Simulation summary

| compound | space group | system | method | remark | result |
|---|---|---|---|---|---|
| Si(100)-2×1 surface saturated with H–Si–Si–OH dimers, all oriented the same way within a row | - | O atom (bonded to 2 Si of the surface) of reacted RuO4 (split into O2Ru (on Si) and 2 × O (on Si)), adsorption density 0.85 nm⁻² | HSE06 ΔSCF on r²SCAN+rVV10 geometries | not checked against measurements; other products may be lower | ΔBE(O 1s) vs. O bonded to Ru in RuO₄(g) -3.81 eV |
| LuPdGa | Pnma | r2SCAN structure, axes b < a < c | DFT (PBEsol) | - | Fermi velocity averaged over the Fermi surface 5.30 ×10⁵ m/s |
| bare (001) face of TiSi₂ in the C54 structure (Strukturbericht notation) | - | reaction HfCl4 → HfCl4* (between the inhibitors) at a full inhibitor layer of (dimethylamino)trimethylsilane (bound by SiMe3(NMe2) → SiC3H9* + C2H6N*; 1.3 per nm²), lateral cell area 1.57 nm², under 10 Pa of gas | transition-state theory on rev-vdW-DF2//r²SCAN+rVV10 | not checked against measurements; from a constrained structure, not a true saddle; the inhibitors move aside, over an unknown barrier; the slab has a lower form; the top may be a constrained point on the way into the layer; with estimated vibrations | log10(r_net / s⁻¹) per site at 150 °C, competing reactions neglected 4.1; log10(r_net / s⁻¹) per site at 250 °C, competing reactions neglected 3.6; log10(r_net / s⁻¹) per site at 350 °C, competing reactions neglected 2.1 |
| Cl-covered Ru(0001) (6.0 Cl atoms per nm² on the terrace) | - | etch step *RuO2Cl + *Cl → RuO2Cl2(g) (the Ru is an adatom, and takes Cl from the terrace), surface area of 1.01 nm² per cell | transition-state theory on RPBE//r²SCAN+rVV10 | not checked against measurements; its electronic state is in doubt; the products lie above the transition state; the saddle may be that of another motion | log10 of the rate constant for crossing the barrier (in s⁻¹) at 25 °C 11.8; log10 of the rate constant for crossing the barrier (in s⁻¹) at 250 °C 12.0; log10 of the rate constant for crossing the barrier (in s⁻¹) at 600 °C 12.2 |
| beta-Ga2O3 | C2/m | C on O's site next to Zr on Ga's site, charge -1, at a 6-fold site of Ga and a 4-fold site of O, C1 symmetry, atom: the defect's C, with 3 Ga and 1 Zr as neighbours | DFT (r2SCAN) | - | highest single-atom vibrational wavenumber with all other atoms frozen 889 cm⁻¹; middle principal Einstein frequency of the atom with the rest of the lattice held fixed 698 cm⁻¹; single-atom vibrational frequency in the softest direction with all other atoms frozen 609 cm⁻¹ |
| amorphous InGaZnO₄ | - | O atom (bonded to 2 In, 1 Ga and 1 Zn; 3.42 Å from the defect) at an O vacancy (charge 0; the missing O was bonded to 2 Ga and 1 Zn; nearest metals Ga at 2.3 Å, Zn at 2.7 Å, Ga at 3.1 Å, Ga at 3.2 Å and Zn at 3.5 Å) | DFT (r2SCAN) | not checked against measurements; a learned potential made the glass; includes a lasting rearrangement of the glass; with the core hole its sign may differ | O 1s XPS binding energy shift (initial-state approximation) referenced to the mean of all O sites in the defect-free film -0.08 eV; defect-induced initial-state shift in the O 1s binding energy of the same atom -0.15 eV |
| IrSi(011) surface reaction SiClOC(CH₃)(CHC(CH₃)(O)) → SiOC(CH₃)(CHC(CH₃)(O)) + Cl (all species adsorbed, Si termination, axes b < a < c) | - | - | harmonic transition-state theory on r²SCAN+rVV10//rev-vdW-DF2 | the same calculation in rev-vdW-DF2 missed its lab check on barriers | lg(k_fwd/s⁻¹) at 200 °C 8.1; lg(k_fwd/s⁻¹) at 300 °C 8.9; lg(k_fwd/s⁻¹) at 400 °C 9.5; log10 of the reverse reaction rate per site in s⁻¹ at unit coverages and 300 °C 12.3 |
| α-cristobalite SiO2(101) with 2.4 OSiMe3 and 2.4 OH per nm² | - | reaction O-H* + SiMe3(NMe2) → O-SiMe3* + HNMe2 (first ligand exchange), A = 1.63 nm² per surface cell | r²SCAN+rVV10 | not checked against measurements | E_ads before reaction (negative = bound) -0.52 eV; overall reaction energy, from separated reactants to separated products -0.80 eV; energy of reaction from isolated reactants to adsorbed products, before any product desorbs -1.08 eV; ΔE_des of the gaseous product 0.28 eV |
| SiHI adsorbed on the Si-terminated CoSi₂(111) surface | - | - | optB88-vdW//rev-vdW-DF2 | the same calculation in rev-vdW-DF2 missed its lab check | energy of formation from SiH₄(g), HI(g) and H₂(g) -1.67 eV |
| α-tellurium(IV) oxide | #92 | Sb dopant on a Te site | DFT (r2SCAN) | - | antimony Bader net charge at a total defect charge of +1 2.94 e; antimony Bader net charge at a total defect charge of -1 2.05 e |
| alpha-aluminium oxide | #167 | Mo dopant on an Al site, q = +3 | HSE06 (partly with r²SCAN force constants) + T-matrix | not checked against measurements; the defect's scattering is probably a little low; a weak resonance can come from the cell's size | frequency of resonant phonon scattering 4.0 THz |
| (Li, P)-codoped w-AlN with Li on 8.33% and P on 8.33% of cation sites | - | fully relaxed, single Al₄₀Li₄P₄N₄₈ SQS, single domain | hybrid DFT (HSE06) | not checked against measurements | elastic stiffness C11 354 GPa; elastic stiffness C12 124 GPa; elastic stiffness C13 101 GPa; elastic stiffness C33 290 GPa; elastic stiffness C44 111 GPa |
| beta-Si₃N₄ (0001) with 6.0 OH and 6.0 NH groups per nm² | - | reaction C4H12NOSi* + H* → C4H13NOSi at a full inhibitor layer of bis(dimethylamino)dimethylsilane (bound by SiMe2(NMe2)2 + H* → SiC4H12N* + C2H7N; 2.0 per nm²), A = 1.50 nm² per cell | transition-state theory on rev-vdW-DF2//r²SCAN+rVV10 | r2SCAN+rVV10 missed its lab check on layers' densities and losses; the products lie above the transition state; the slab has a lower form | forward activation energy from the Arrhenius equation at 250 °C 2.46 eV; log10 of the forward rate constant in s⁻¹ at 250 °C -12.5 |
| phenol adsorbed on hydroxylated anatase TiO2(001), with 4.7 terminal OH per nm² | - | coverage 0.78 per nm², intact | r²SCAN+rVV10 | the real surface's reconstruction is left out | q_ads (Bader, net) 0.03 e; VL shift upon adsorption 0.12 eV |
| molybdenum (Mo) | #229 | cobalt as a solute on the (110) face, surface: vicinal (5 4 1̄) (no reconstruction), step-edge direction: [11̄1], terrace width: 11.5 Å, coverage: 1 Co per 8.1 Å of step, reference: Co substituted for top-layer Mo at mid-terrace | r²SCAN+rVV10 on rescaled PBEsol geometries | not checked against measurements; a single point with large forces left, so relaxing it would change the energy; relaxed with another moment than this method's | relative energy of the solute on a step-edge Mo lattice site -0.26 eV; relative energy of the solute on a first-layer Mo lattice site at the base of the step 0.37 eV; relative energy of the step-bound adatom configuration (additional Mo atom taken at the bulk energy per atom) 0.06 eV; energy of the terrace adatom site, with the extra Mo atom at its bulk chemical potential 0.56 eV |
| gaseous HfCl3(AsH3) | - | name: (arsine)trichlorohafnium | ωB97M-V//ωB97X-D3(BJ) | not checked against measurements; a ground state's spin is unsure | AEA 1.02 eV |